Relaxed structures from a DFT study of Si substituting for Al at the Σ5 (210)[001] symmetric tilt grain boundary in CsCl-type NiAl

They can include metastable forms and reference structures, such as a clean host or a free molecule. Learned potentials proposed many of the starting structures, and made any amorphous part.

A bicrystal and its third vector (Al87Ni88Si), relaxed in r2SCAN:
176
Lattice="5.7275 6.4036 0.0005 -5.7275 6.4036 0.0005 0 0.0025 28.8237" pbc="T T T"
Al -2.15 4.385 0.744
Al 0.714 4.385 0.744
Al 3.578 4.385 0.743
Al 0.714 10.788 0.744
Ni -3.582 6.164 1.605
Ni -0.717 6.164 1.605
Ni 2.146 6.164 1.606
Ni 5.01 6.164 1.605
Al 0.714 1.709 1.884
Al -2.15 8.112 1.883
Al 0.714 8.112 1.884
Al 3.578 8.112 1.885
Ni -0.718 3.601 2.638
Ni 2.146 3.601 2.634
Ni -0.718 10.005 2.634
Ni 2.146 10.004 2.638
Al -2.15 5.527 3.385
Al 0.714 5.527 3.386
Al 3.578 5.527 3.385
Al 0.714 11.93 3.386
Ni -0.716 1.104 3.92
Ni -3.58 7.509 3.918
Ni -0.719 7.509 3.917
Ni 2.145 7.507 3.921
Al -2.149 2.978 4.577
Al 0.717 2.98 4.577
Al -2.149 9.385 4.577
Al 0.712 9.384 4.577
Ni -3.581 4.875 5.259
Ni -0.718 4.875 5.259
Ni 2.146 4.88 5.261
Ni -0.718 11.284 5.261
Al -5.01 6.822 5.869
Al -2.149 6.822 5.867
Al 0.711 6.822 5.868
Al 3.578 6.823 5.871
Ni -0.713 2.321 6.482
Ni -3.578 8.728 6.486
Ni -0.72 8.728 6.485
Ni 2.142 8.724 6.483
Al -2.149 4.255 7.167
Al 0.716 4.261 7.169
Al 3.578 4.266 7.171
Al 0.712 10.665 7.169
Ni -3.58 6.2 7.799
Ni -0.719 6.2 7.799
Ni 2.141 6.211 7.807
Ni 5.015 6.211 7.807
Al 0.728 1.72 8.438
Al -2.149 8.125 8.434
Al 0.7 8.123 8.438
Al 3.578 8.127 8.428
Ni -0.708 3.652 9.084
Ni 2.145 3.67 9.087
Ni -0.716 10.074 9.087
Ni 2.137 10.056 9.085
Al -2.149 5.547 9.707
Al 0.712 5.567 9.735
Al 3.578 5.577 9.731
Al 0.717 11.971 9.735
Ni -0.709 1.09 10.363
Ni -3.541 7.454 10.415
Ni -0.757 7.454 10.415
Ni 2.138 7.493 10.364
Al -2.149 9.431 10.949
Al -2.149 3.01 10.961
Al 0.726 3.011 10.973
Al 0.703 9.415 10.973
Ni -3.544 4.932 11.682
Ni -0.754 4.932 11.682
Ni 2.149 4.895 11.68
Ni -0.72 11.298 11.68
Al -5.036 6.837 12.299
Si -2.149 6.829 12.255
Al 0.738 6.837 12.298
Al 3.578 6.849 12.292
Ni -0.708 2.372 12.794
Ni -3.53 8.702 12.795
Ni -0.768 8.701 12.794
Ni 2.137 8.775 12.795
Al -2.149 4.146 13.692
Al 0.711 4.195 13.655
Al 3.578 4.17 13.664
Al 0.718 10.598 13.655
Ni -3.504 6.141 14.004
Ni -0.794 6.141 14.004
Ni 2.156 6.083 14.066
Ni 5.001 6.083 14.066
Al -0.712 2.01 15.151
Al -3.579 8.438 15.168
Al -0.719 8.438 15.167
Al 2.141 8.414 15.151
Ni -4.986 6.634 15.986
Ni 0.688 6.634 15.986
Ni 3.578 6.644 16.012
Ni -2.149 6.65 16.024
Al -3.573 4.695 16.285
Al -0.725 4.695 16.285
Al 2.144 4.7 16.292
Al -0.714 11.103 16.292
Ni -2.149 2.799 17.035
Ni 0.711 2.805 17.041
Ni 0.718 9.209 17.041
Ni -2.149 9.212 17.051
Al -0.707 0.87 17.779
Al -3.584 7.283 17.795
Al -0.715 7.283 17.794
Al 2.137 7.274 17.779
Ni -2.149 5.299 18.326
Ni 0.707 5.298 18.318
Ni 3.578 5.301 18.322
Ni 0.723 11.702 18.318
Al -0.72 3.419 18.98
Al 2.144 3.425 18.983
Al -0.714 9.828 18.983
Al 2.149 9.822 18.981
Ni 0.711 1.523 19.665
Ni -2.149 7.931 19.667
Ni 0.718 7.927 19.665
Ni 3.578 7.919 19.657
Al -3.581 5.984 20.273
Al -0.718 5.984 20.273
Al 2.144 5.981 20.271
Al 5.012 5.981 20.27
Ni -2.149 4.078 20.885
Ni 0.71 4.077 20.887
Ni 3.578 4.079 20.886
Ni 0.719 10.48 20.887
Al -0.72 2.138 21.573
Al -3.583 8.544 21.575
Al -0.716 8.544 21.575
Al 2.148 8.541 21.573
Ni -5.014 6.599 22.21
Ni -2.149 6.603 22.21
Ni 0.715 6.599 22.209
Ni 3.578 6.597 22.209
Al -3.58 4.679 22.835
Al -0.718 4.679 22.835
Al 2.145 4.678 22.835
Al -0.717 11.081 22.835
Ni -2.149 2.738 23.49
Ni 0.713 2.739 23.492
Ni -2.149 9.143 23.491
Ni 0.716 9.142 23.492
Al -0.718 0.835 24.137
Al -3.582 7.24 24.138
Al -0.717 7.24 24.138
Al 2.147 7.239 24.138
Ni -2.149 5.327 24.774
Ni 0.714 5.326 24.774
Ni 3.578 5.325 24.774
Ni 0.714 11.73 24.774
Al -0.718 3.393 25.368
Al 2.146 3.393 25.369
Al -0.717 9.797 25.369
Al 2.147 9.797 25.369
Ni 0.714 1.504 26.084
Ni -2.15 7.907 26.083
Ni 0.715 7.907 26.084
Ni 3.578 7.907 26.084
Al -3.581 5.964 26.705
Al -0.718 5.964 26.705
Al 2.146 5.963 26.706
Al 5.01 5.963 26.705
Ni -2.15 4.038 27.208
Ni 0.714 4.038 27.207
Ni 3.578 4.037 27.206
Ni 0.715 10.441 27.207
Al -0.718 2.221 28.074
Al -3.582 8.625 28.076
Al -0.718 8.625 28.075
Al 2.146 8.624 28.075
Ni -5.013 6.715 28.479
Ni -2.15 6.715 28.479
Ni 0.714 6.715 28.478
Ni 3.578 6.715 28.478

A bicrystal and its third vector (Al43Ni44Si), relaxed in r2SCAN:
88
Lattice="5.7275 0 0.0001 2.8638 6.4036 -0.0006 0.0006 -0.0031 28.7989" pbc="T T T"
Al 3.579 4.392 0.747
Al 6.443 4.392 0.748
Ni 5.011 6.171 1.609
Ni 7.876 6.171 1.61
Al 3.579 1.715 1.888
Al 6.443 1.716 1.888
Ni 2.148 3.608 2.641
Ni 5.011 3.608 2.64
Al 3.58 5.533 3.389
Al 6.443 5.533 3.389
Ni 2.147 1.111 3.923
Ni 5.012 1.111 3.922
Al 3.58 2.985 4.58
Al 6.443 2.985 4.581
Ni 5.012 4.881 5.262
Ni 7.874 4.881 5.262
Al 0.716 0.422 5.871
Al 3.58 0.423 5.87
Ni 2.148 2.325 6.487
Ni 5.011 2.325 6.488
Al 3.58 4.262 7.168
Al 6.443 4.263 7.173
Ni 5.015 6.208 7.803
Ni 7.871 6.208 7.803
Al 3.58 1.719 8.447
Al 6.443 1.724 8.433
Ni 2.153 3.659 9.088
Ni 5.007 3.659 9.088
Al 3.58 5.557 9.709
Al 6.443 5.574 9.734
Ni 2.111 1.068 10.407
Ni 5.048 1.067 10.408
Al 3.58 2.99 10.982
Al 6.443 3.055 10.952
Ni 4.966 4.928 11.68
Ni 7.92 4.928 11.68
Si 0.716 0.427 12.233
Al 3.579 0.431 12.307
Ni 2.079 2.303 12.788
Ni 5.081 2.302 12.788
Al 3.58 4.094 13.665
Al 6.443 4.233 13.657
Ni 4.904 6.122 13.992
Ni 7.983 6.121 13.993
Al 2.143 2.016 15.155
Al 5.018 2.015 15.155
Ni 3.581 0.197 15.929
Ni 0.717 0.241 16.016
Al 2.159 4.686 16.27
Al 5.003 4.687 16.269
Ni 3.581 2.794 17.021
Ni 6.444 2.795 17.035
Al 2.166 0.861 17.763
Al 4.996 0.861 17.763
Ni 3.581 5.297 18.311
Ni 6.444 5.28 18.292
Al 2.15 3.411 18.964
Al 5.011 3.411 18.964
Ni 0.717 1.509 19.639
Ni 3.581 1.513 19.643
Al 5.016 5.973 20.252
Al 7.873 5.973 20.252
Ni 3.581 4.071 20.865
Ni 6.444 4.065 20.871
Al 2.149 2.13 21.552
Al 5.013 2.13 21.552
Ni 0.717 0.187 22.188
Ni 3.581 0.189 22.189
Al 2.149 4.671 22.815
Al 5.013 4.671 22.815
Ni 3.581 2.732 23.47
Ni 6.444 2.731 23.47
Al 2.149 0.829 24.117
Al 5.013 0.829 24.117
Ni 3.581 5.319 24.754
Ni 6.444 5.32 24.754
Al 2.149 3.387 25.348
Al 5.012 3.387 25.348
Ni 0.717 1.498 26.061
Ni 3.581 1.498 26.063
Al 5.013 5.958 26.685
Al 7.876 5.958 26.685
Ni 3.581 4.032 27.187
Ni 6.444 4.032 27.186
Al 2.149 2.216 28.054
Al 5.013 2.216 28.054
Ni 0.717 0.307 28.457
Ni 3.581 0.307 28.458

A bicrystal and its third vector (Al21Ni22Si), relaxed in r2SCAN:
44
Lattice="2.8638 0 0 0 6.4036 0.0024 -0.0004 0.011 28.7927" pbc="T T T"
Al 0.712 4.388 0.751
Ni 2.145 6.17 1.608
Al 0.713 1.714 1.893
Ni 2.144 3.607 2.646
Al 0.713 5.531 3.389
Ni 2.145 1.107 3.925
Al 0.713 2.978 4.583
Ni 2.145 4.872 5.261
Al 0.713 0.414 5.869
Ni 2.145 2.315 6.492
Al 0.713 4.251 7.171
Ni 2.145 6.198 7.796
Al 0.713 1.707 8.448
Ni 2.145 3.643 9.092
Al 0.713 5.556 9.708
Ni 2.145 1.049 10.448
Al 0.713 3.028 10.976
Ni 2.145 4.965 11.678
Si 0.713 0.417 12.242
Ni 2.145 2.243 12.786
Al 0.714 4.167 13.653
Ni 2.146 6.171 13.938
Al 2.149 2.057 15.163
Ni 0.717 0.251 15.951
Al 2.148 4.724 16.258
Ni 0.717 2.832 17.022
Al 2.149 0.893 17.747
Ni 0.717 5.324 18.289
Al 2.149 3.445 18.955
Ni 0.717 1.543 19.626
Al 2.149 6.007 20.239
Ni 0.717 4.101 20.857
Al 2.149 2.161 21.54
Ni 0.717 0.22 22.177
Al 2.149 4.701 22.805
Ni 0.717 2.761 23.462
Al 2.149 0.857 24.107
Ni 0.717 5.346 24.746
Al 2.149 3.415 25.341
Ni 0.717 1.526 26.055
Al 2.149 5.986 26.676
Ni 0.717 4.061 27.183
Al 2.148 2.242 28.047
Ni 0.716 0.334 28.45
